When monoclinic TlNbO₄(11-1) (space group P2/c) is calculated with r2SCAN, the specific surface energy is 0.8 J/m².

When rhombohedral Mg₂Pd₄AlSn(01-18) (space group R-3m) is calculated with r2SCAN, the specific surface energy is 1.1 J/m².

When the (103) surface of Be2PbSiAs4 (space group I-4) is calculated with r2SCAN, the specific surface energy is 0.8 J/m².

When the (10-12) surface of KVTeO6 (space group P-31c) is calculated with r2SCAN, the specific surface energy is 0.4 J/m².

When the (101) surface of InMoO3 (space group P-1) is calculated with r2SCAN, the specific surface energy is 0.5 J/m².

When the (001) facet of tetragonal Cu₂MgSnS₄ (copper magnesium tin sulfide) (space group I-42m) is calculated with r2SCAN (remark: may be polar), the specific surface energy is 1.1 J/m².

We ran r2SCAN on rhombohedral SrAl₂As₂O₇(0001) (space group R-3c) and found that its specific surface energy is 0.8 J/m².

When rhombohedral PbBi₆O₁₂(0001) (space group R-3) is calculated with r2SCAN (remark: perhaps lowered by a distortion), the specific surface energy is 0.3 J/m².

When the (21-30) surface of Ta2Co3Si (space group P63/mmc) is calculated with r2SCAN, the specific surface energy is 3.0 J/m².

We ran r2SCAN on rhombohedral ScFeCo₂(0001) (space group R-3m) and found that its specific surface energy is 2.3 J/m².

When triclinic KAlSi₃O₈(-111) (space group P-1) is calculated with r2SCAN, the specific surface energy is 1.1 J/m².

When orthorhombic Y₃Zn₄Si₄(110) (space group Immm) is calculated with r2SCAN, the specific surface energy is 1.0 J/m².

We ran r2SCAN on the (31-2) surface of Ni8Rh3 (space group C2/m) and found that its specific surface energy is 2.0 J/m².

We ran r2SCAN+rVV10 on the (11-1) surface of Tl3AsS3 (space group Cm) (remark: perhaps lowered by a distortion) and found that its specific surface energy is 0.2 J/m².

When monoclinic La₃SnTe₂(131) (space group C2/c) is calculated with r2SCAN+rVV10, the specific surface energy is 0.7 J/m².

We ran r2SCAN on the (130) surface of Ba2Zn3In5 (space group Ibam) and found that its specific surface energy is 0.7 J/m².

We ran r2SCAN+rVV10 on monoclinic MgV₈O₂₀(001) (space group Pm) and found that its specific surface energy is 0.2 J/m².

We ran PBEsol on orthorhombic V₃N₂(111) (space group Pmn2₁) and found that its specific surface energy is 2.8 J/m².

When orthorhombic Sr₂PtZn₃(102) (space group Fmmm) is calculated with r2SCAN, the specific surface energy is 0.7 J/m².

When the (001) surface of Ru2GeP (space group P21/m) is calculated with r2SCAN, the specific surface energy is 1.9 J/m².

When the (01-18) surface of CuPt-ordered InGaP2 (space group R3m) is calculated with r2SCAN+rVV10, the specific surface energy is 0.9 J/m².

When the (0001) surface of SrPtSi (space group P-6m2) is calculated with r2SCAN, the specific surface energy is 1.1 J/m².

When the (221) surface of Nb6InSb (space group Pm-3) is calculated with r2SCAN, the specific surface energy is 2.0 J/m².

When tetragonal Al₂TeS₂(110) (space group I4₁md) is calculated with r2SCAN, the specific surface energy is 0.6 J/m².

We ran r2SCAN+rVV10 on orthorhombic K₂SnTe₂(010) (space group Cmc2₁) (remark: perhaps lowered by a distortion) and found that its specific surface energy is 0.3 J/m².

We ran r2SCAN on orthorhombic HfNb₃C₄(010) (space group Cmmm) and found that its specific surface energy is 1.6 J/m².

When the (102) surface of HgBeSe2 (space group I-42d) is calculated with r2SCAN, the specific surface energy is 0.3 J/m².

We ran r2SCAN on cubic MgCr₂Se₄(100) (space group Fd-3m) and found that its specific surface energy is 0.7 J/m².

When monoclinic SrB₂S₄(120) (space group P2₁/c) is calculated with r2SCAN, the specific surface energy is 0.3 J/m².

When tetragonal Mg₂ZrSn(112) (space group P4/mmm) is calculated with r2SCAN, the specific surface energy is 1.1 J/m².

We ran r2SCAN on the (10-10) surface of LiRu6P4 (space group P-6m2) and found that its specific surface energy is 2.1 J/m².

We ran r2SCAN on tetragonal MnRhZn₆(110) (space group P4/mmm) and found that its specific surface energy is 1.4 J/m².